Calculated properties

| Crystal | System | Functional | Remark | Result |
|---|---|---|---|---|
| gaseous BN | name: boron mononitride | G0W0@ωB97X-D3(BJ)//ωB97X-D3(BJ) | not checked against measurements | binding energy of occupied level 7, counted from the highest, with levels of like energy grouped 25.0 eV; binding energy of occupied level 8, counted from the highest, with levels of like energy grouped 26.8 eV |
| gaseous SiHMe2Cl | name: chlorodimethylsilane | G0W0@ωB97X-D3(BJ)//ωB97X-D3(BJ) | - | binding energy of occupied level 7, counted from the highest, with levels of like energy grouped 17.0 eV |
| gaseous Si(SH)2 | name: bis(sulfanyl)silicon | G0W0@ωB97X-D3(BJ)//ωB97X-D3(BJ) | - | binding energy of occupied level 7, counted from the highest, with levels of like energy grouped 16.4 eV |
| gaseous Ga(PH3) | name: (phosphine)gallium | G0W0@ωB97X-D3(BJ)//ωB97X-D3(BJ) | not checked against measurements | binding energy of occupied level 7, counted from the highest, with levels of like energy grouped 14.4 eV; binding energy of occupied level 8, counted from the highest, with levels of like energy grouped 21.4 eV; binding energy of occupied level 9, counted from the highest, with levels of like energy grouped 25.4 eV |